Computed values

[r2SCAN+rVV10] In2 Se4 Sn1 [#111]: E_above_hull = 133 meV atom⁻¹, energy of cohesion = 3.28 eV/atom, calculated density = 4.86 g/cm³, E_form (SOC) = -0.482 eV/atom
[r2SCAN meta-GGA] Cd4 O14 Te4 [#2]: E_above_hull = 0.0 meV atom⁻¹, energy of cohesion = 3.64 eV/atom, calculated density = 6.59 g/cm³, E_form (SOC) = -1.211 eV/atom